Task: estimate the LDA result for a freestanding sheet of rhombohedral BiSbSeTe$_{2}$ in #160 (2 layers) (remark: doubtful).
Answer: ionization potential 5.17 eV

Task: estimate the PBEsol result for orthorhombic lanthanum scandate (001) (11.3 Å film).
Answer: ionization potential 5.57 eV

Q: What does r²SCAN+D4 give for trigonal Al$_{2}$NP (11-20) in #156 (12.2 Å film)?
A: The ionization potential is 5.15 eV.

Q: What does PBE give for a freestanding sheet of MgZnCl$_{4}$?
A: The ionization potential is 7.96 eV.

Task: estimate the WC result for monoclinic hafnium titanate (100) in #4 (14.8 Å film).
Answer: ionization potential 7.32 eV

Q: What does MS2 give for the (001) surface of Ga2Al2GeO8 in C2/m (22.9 Å film)?
A: The ionization potential is 6.93 eV.

Q: What does HSE06 give for rhombohedral BaSrCuO$_{2}$Br (11-20) in #160 (8.2 Å film)?
A: The ionization potential is 4.17 eV.

Q: What does PBE give for monoclinic Na$_{2}$PS$_{3}$ (110) in #12 (5.6 Å film)?
A: The ionization potential is 4.99 eV.

Q: What does PBE give for a freestanding sheet of monoclinic Ga$_{3}$Se$_{2}$S in #8 (1 layer)?
A: The ionization potential is 5.95 eV.

Task: estimate the vdW-DF-cx result for tetragonal Pb$_{2}$SSe (110) in #99 (18.4 Å film).
Answer: ionization potential 4.49 eV

Task: estimate the PBEsol result for hexagonal zinc telluride (11-20) in #186 (8.6 Å film).
Answer: ionization potential 5.36 eV
In the lab, ZnTe (cubic) shows an ionisation energy of 5.76 eV (298 K, photoelectric threshold).

Q: What does optB88-vdW give for a (001) slab of osmium diselenide (about 9 Å thick, with Te for the outermost Se)?
A: The ionization potential is 4.78 eV.

Task: estimate the PBE result for a freestanding sheet of Cu$_{2}$WP$_{2}$Cl$_{2}$ (remark: doubtful).
Answer: ionization potential 4.53 eV

Q: What does r2SCAN give for a sheet of WMoSe4?
A: The ionization potential is 5.40 eV.

Q: What does HSE06+D3(BJ) give for the (10-10) surface of wurtzite InAs in P63mc (3.7 Å film)?
A: The ionization potential is 5.47 eV.
Experiment gives InAs (F-43m) an ionisation energy of 5.31 eV (photothreshold).

Task: estimate the PW91 result for rock-salt yttrium mononitride (001) (17.2 Å film).
Answer: ionization potential 3.25 eV